{"compound": "PtAu5Zn6", "space_group": "Immm", "method": "DFT (r2SCAN)", "formation energy [eV/atom]": -0.28}
{"compound": "Sr3Au4Al4", "space_group": "Immm", "method": "DFT (r2SCAN)", "absorption of a small sphere in water (400 to 700 nm) [μm²/μm³]": 21, "absorption of a small sphere in water (700 to 1350 nm) [μm²/μm³]": 6.6}
{"compound": "V2P", "space_group": "Pnma", "method": "DFT (r2SCAN)", "permittivity at 633 nm (ε1)": -2.2, "permittivity at 633 nm (ε2)": 24}
{"compound": "CaSn3O(PO4)3", "space_group": "P21/m", "method": "hybrid DFT (HSE06)", "theoretical band gap with spin-orbit coupling [eV]": 0.00}
{"compound": "Ba2GeSi3O10", "space_group": "P2_1", "method": "DFT (r2SCAN)", "field gradient Vzz (Ge) [×10²¹ V/m²]": -10.2, "field gradient's asymmetry (Ge)": 0.09, "quadrupole coupling size (Ge) [MHz]": 48.5, "highest NQR line (Ge) [MHz]": 8.08}
{"compound": "CaAuP", "space_group": "Pnma", "method": "DFT (r2SCAN)", "hole mass (along a) [m_e]": 0.39, "hole mass (along b) [m_e]": 1.0, "hole mass (along c) [m_e]": 4.9}
{"compound": "SrYPd2P2", "space_group": "P-3m1", "method": "DFT (r2SCAN)", "unscreened plasma energy of free electrons [eV]": 3.90, "least unscreened plasma energy over polarisations [eV]": 0.50, "lowest plasmon [eV]": 1.29, "width of clear window above plasmon [eV]": 0.00, "plasmonic quality −ε1/ε2 at 633 nm": 0.00, "sunlight absorbed by an opaque piece [%]": 51}
{"compound": "Y2Ag3ZnAl4", "space_group": "P-4m2", "method": "DFT (r2SCAN)", "resistivity times mean free path along worst axis [×10⁻¹⁶ Ω m²]": 16.2}
{"compound": "Y2MgNi3Ge4", "space_group": "P-4m2", "method": "DFT (r2SCAN)", "field gradient Vzz (Y) [×10²¹ V/m²]": 3.58, "field gradient's asymmetry (Y)": 0.09, "field gradient Vzz (Mg) [×10²¹ V/m²]": -0.31, "field gradient's asymmetry (Mg)": 0.00, "quadrupole coupling size (Mg) [MHz]": 1.51, "highest NQR line (Mg) [MHz]": 0.453}
{"compound": "BaPtSi", "space_group": "P2_1/c", "method": "DFT (r2SCAN)", "electrons per atom (filled shells, Ba 5p)": 6.0, "band centre from the Fermi level (filled shells, Ba 5p) [eV]": -13.83, "electrons per atom (filled shells, Pt 5d)": 9.1, "band centre from the Fermi level (filled shells, Pt 5d) [eV]": -3.80, "electrons per atom (filled shells, Si 3p)": 3.3, "band centre from the Fermi level (filled shells, Si 3p) [eV]": -2.79}
{"compound": "Sc2Cu4As5", "space_group": "I4/mmm", "method": "DFT (r2SCAN)", "interband ε2 (0.5 eV)": 85, "interband ε2 (0.75 eV)": 32, "interband ε2 (1 eV)": 21, "interband ε2 (1.25 eV)": 19, "interband ε2 (1.5 eV)": 22, "interband ε2 (2 eV)": 16}
{"compound": "PdScF6", "space_group": "P-1", "method": "DFT (r2SCAN)", "electron mass (at 9° from c) [m_e]": 4.2, "electron mass (at 10° from a) [m_e]": 5.4}